| Formula | Space group | Case | Theory | Result |
|---|---|---|---|---|
| Cu3O2 | Cmmm | - | r²SCAN+U | cell volume per atom 15.6 Å³/atom |
| KCuHfS3 | Cmcm | (010) surface | DFT (r2SCAN) | E_surf 0.33 J m-2 |
| SrRh2Ge4 | C2/m | - | DFT (r2SCAN) | ρ_calc 6.92 g/cm³; signed distance to the hull of all other phases (positive above) 219 meV/atom; cohesive energy per atom 4.42 eV atom⁻¹; density of states at the Fermi level 0.44 per eV per atom |
| Cs2Au2Sn | I41/amd | - | DFT (r2SCAN) | total magnetic moment per atom 0.00 μB per atom |
| K2P7I11 | P1 | - | hybrid DFT (HSE06) | calculated direct band gap 2.49 eV; calculated electronic band gap Eg with SOC included 2.30 eV |
| La3TiO6 | P-1 | - | r²SCAN+U | ρ_calc 6.43 g/cm³; signed distance to the hull of all other phases (positive above) 58 meV/atom |
| Ni2Mo3Cl14 | C2/m | - | r²SCAN+U+rVV10 | cell volume per atom 23.2 Å³/atom |
| LiMnAs | P4/nmm | - | r²SCAN+rVV10 | compression modulus 50 GPa |
| Sc2NiCu | Amm2 | - | DFT (r2SCAN) | shear modulus G 29 GPa; elastic modulus (E) 78 GPa |
| Hf5Ti2B2 | I4/mmm | - | DFT (r2SCAN) | ρ_calc 10.28 g/cm³; signed distance to the hull of all other phases (positive above) 238 meV/atom; cohesive energy per atom 6.11 eV atom⁻¹; density of states at the Fermi level 1.16 per eV per atom |
| Co3Si | P63/mmc | (30-31) slab | DFT (r2SCAN) | work function φ 4.62 eV |
| CoFeSc2GaO7 | Pmma | - | r²SCAN+U | stabilisation energy of spiral magnetic order with respect to the lowest-energy collinear order 5.9 meV per magnetic atom; spin-spiral rotation angle per unit length 420 ° per nm |
| HfCu2 | P63/mmc | ISPIN = 1 | DFT (r2SCAN) | ρ_calc 11.65 g/cm³; cohesive energy per atom 4.82 eV atom⁻¹; density of states at the Fermi level 0.975 per eV per atom |
| TiSn3Sb5 | Pmmm | - | r²SCAN+rVV10 | ρ_calc 6.89 g/cm³; signed distance to the hull of all other phases (positive above) 58 meV/atom; cohesive energy per atom 3.36 eV atom⁻¹ |
| ThCuAsSe | P21/c | - | HSEsol | calculated direct band gap 0.86 eV; calculated electronic band gap Eg with SOC included 0.76 eV; ρ_calc 8.84 g/cm³; signed distance to the hull of all other phases (positive above) 29 meV/atom |
| Ru2SiO6 | P42/mnm | - | DFT (r2SCAN) | site magnetic moment (max.) 0.94 Bohr magnetons; saturation magnetic polarisation Js 0.00 T; min(E_non-FM) − EFM -92 meV per magnetic atom |
| NiGe2O5 | P-1 | - | r²SCAN+U | ρ_calc 5.86 g/cm³; signed distance to the hull of all other phases (positive above) 55 meV/atom |
| Cs20P6SI14 | P-3 | - | DFT (r2SCAN) | E_f -1.40 eV atom⁻¹ |
| Be3Bi2P4 | P2 | - | r²SCAN+rVV10 | ρ_calc 5.15 g/cm³; signed distance to the hull of all other phases (positive above) 102 meV/atom; cohesive energy per atom 3.63 eV atom⁻¹; density of states at the Fermi level 0.05 per eV per atom |
| PtAuZnGa3 | P4/nmm | (102) surface | DFT (r2SCAN) | work function φ 4.28 eV |
| Mo4Te3 | C2/m | - | r²SCAN+rVV10 | total magnetic moment per atom 0.00 μB per atom |
| Co2IrSb | I-4m2 | - | DFT (r2SCAN) | site magnetic moment (max.) 1.70 Bohr magnetons; saturation magnetic polarisation Js 0.52 T; absolute value of the spin polarization at EF 31 %; min(E_non-FM) − EFM 34 meV per magnetic atom |
| Au2GeMoO6 | C2221 | - | DFT (r2SCAN) | total magnetic moment per atom 0.00 μB per atom |
| Ba2MnTaO6 | I4/mmm | - | hybrid DFT (HSE06) | calculated direct band gap 3.06 eV; ρ_calc 7.53 g/cm³ |